Compound  System  Functional  Result
isolated neutral Na–Ir atom pair  for the lowest-energy unrestricted determinant found  scalar-relativistic r²SCAN  expectation value of S² at a separation of 2 Å 2.02; expectation value of S² at a separation of 2.2 Å 2.02
isolated neutral Mg–Sn atom pair  for the lowest-energy unrestricted determinant found  scalar-relativistic r²SCAN  expectation value of S² at a separation of 0.5 Å 0.00; expectation value of S² at a separation of 0.6 Å 0.00; expectation value of S² at a separation of 0.7 Å 0.00; expectation value of S² at a separation of 0.8 Å 0.81; expectation value of S² at a separation of 0.9 Å 2.01; expectation value of S² at a separation of 1 Å 2.01
an isolated pair of neutral He and Os atoms  lowest electronic state found, spin-unrestricted  scalar-relativistic r²SCAN  expectation value of S² at a separation of 0.35 Å 1.00; expectation value of S² at a separation of 0.4 Å 1.00; expectation value of S² at a separation of 0.45 Å 1.00; expectation value of S² at a separation of 0.5 Å 1.00; expectation value of S² at a separation of 0.6 Å 1.00; expectation value of S² at a separation of 0.7 Å 1.00
an isolated pair of neutral Br and Rb atoms  lowest electronic state found, spin-unrestricted  scalar-relativistic r²SCAN  expectation value of S² at a separation of 0.7 Å 2.00; expectation value of S² at a separation of 0.8 Å 2.00; expectation value of S² at a separation of 0.9 Å 2.00; expectation value of S² at a separation of 1 Å 2.00; expectation value of S² at a separation of 1.1 Å 2.00; expectation value of S² at a separation of 1.2 Å 2.00
an isolated pair of neutral Ar and V atoms  lowest electronic state found, spin-unrestricted  scalar-relativistic r²SCAN  expectation value of S² at a separation of 1.8 Å 8.75; expectation value of S² at a separation of 2 Å 8.75; expectation value of S² at a separation of 2.2 Å 8.75; expectation value of S² at a separation of 2.4 Å 8.75; expectation value of S² at a separation of 2.6 Å 8.75; expectation value of S² at a separation of 2.8 Å 8.75
isolated neutral Ca–Ti atom pair  for the lowest-energy unrestricted determinant found  scalar-relativistic r²SCAN  expectation value of S² at a separation of 0.2 Å 0.00; expectation value of S² at a separation of 0.25 Å 2.02; expectation value of S² at a separation of 0.3 Å 2.01; expectation value of S² at a separation of 0.35 Å 2.01; expectation value of S² at a separation of 0.4 Å 0.00; expectation value of S² at a separation of 0.45 Å 0.00
isolated neutral F–Ca atom pair  for the lowest-energy unrestricted determinant found  scalar-relativistic r²SCAN  expectation value of S² at a separation of 0.9 Å 0.75; expectation value of S² at a separation of 1 Å 0.75; expectation value of S² at a separation of 1.1 Å 0.75; expectation value of S² at a separation of 1.2 Å 0.75; expectation value of S² at a separation of 1.3 Å 0.75; expectation value of S² at a separation of 1.4 Å 0.75
isolated neutral Al–Kr atom pair  for the lowest-energy unrestricted determinant found  scalar-relativistic r²SCAN  expectation value of S² at a separation of 1.8 Å 0.77; expectation value of S² at a separation of 2 Å 0.77; expectation value of S² at a separation of 2.2 Å 0.77; expectation value of S² at a separation of 2.4 Å 0.77; expectation value of S² at a separation of 2.6 Å 0.76; expectation value of S² at a separation of 2.8 Å 0.76